Simulation summary

Formula; System; Functional; Remark; BE(O 1s) relative to E_vac of the surface prior to adsorption (single-line experimental calibration) [eV]; O 1s binding energy shift relative to the substrate peak [eV]; Initial-state contribution to the substrate-referenced oxygen 1s binding-energy shift [eV]; Final-state contribution to the O 1s core-level shift relative to the substrate peak [eV]
SiO2(101) (α-cristobalite, single SiOH: 4.9 nm⁻²); "surface O atom (bonded to Si, and to Si of the adsorbate; 0.4 Å below the adsorbate-free surface's top heavy atom) beside the adsorbed product of the step O-SiMe3* + SiCl4 → O-SiCl3* + SiMe3Cl (earlier: SiMe3(NMe2) binds at O-H and loses NMe2 as HNMe2), coverage 0.61 per nm²"; r2SCAN ΔSCF on r2SCAN+rVV10 geometries; "its lab check passed, but had no case like this; the product may have lower forms"; 538.43; 0.45; 0.55; -0.10